Sn$_2$C$_5$Si (space group R3m, No. 160) by r²SCAN → density 5.441 g/cm³, mean distance to the nearest neighbour 1.776 Å, lattice constant a 3.247 Å, lattice constant c 32.65 Å, mean distance from the C site to its 4 nearest neighbours 1.925 Å
Al2SeS (space group R3m) by PBE+D3(BJ) → density 2.993 g/cm³, mean distance to the nearest neighbour 2.382 Å, lattice constant a 3.636 Å, mean distance from the Al site to its 4 nearest neighbours 2.428 Å
ZnGeN$_2$ (space group P$\bar{6}$m2, No. 187) by PBE+D3(BJ) → density 5.331 g/cm³, mean distance to the nearest neighbour 1.882 Å, lattice constant a 3.259 Å, lattice constant c 5.622 Å, mean distance from the Ge site to its 3 nearest neighbours 1.882 Å
GeSe (space group F-43m) by rev-vdW-DF2 → density 4.029 g/cm³, mean distance to the nearest neighbour 2.728 Å, lattice constant a 6.299 Å, shortest distance from Ge to another atom 2.728 Å; vs measured: GeSe (orthorhombic, Pnma): density = 5.52 g/cm³
ZrSnO4 (space group Pc) by GGA-PBEsol → density 6.489 g/cm³, mean distance to the nearest neighbour 2.030 Å, lattice constant a 5.137 Å, lattice constant b 5.027 Å, lattice constant c 5.451 Å, β of the conventional cell 95.16 °
HfTiPb$_2$O$_6$ (space group P4mm, No. 99) by GGA-PBEsol → density 9.279 g/cm³, mean distance to the nearest neighbour 2.070 Å, lattice constant a 3.998 Å, lattice constant c 8.250 Å, mean distance from the Hf site to its 6 nearest neighbours 2.074 Å
Pb$_4$HgPd (space group I422, No. 97) by GGA-PBE → density 11.57 g/cm³, mean distance to the nearest neighbour 3.077 Å, lattice constant a 7.531 Å, lattice constant c 5.751 Å, mean distance from the Pd site to its 10 nearest neighbours 3.117 Å
AsSc3SeTe5 (space group Cm) by PBE+D3(BJ) → density 6.331 g/cm³, mean distance to the nearest neighbour 2.828 Å, lattice constant a 14.36 Å, lattice constant b 3.797 Å, lattice constant c 8.922 Å, β of the conventional cell 90.86 °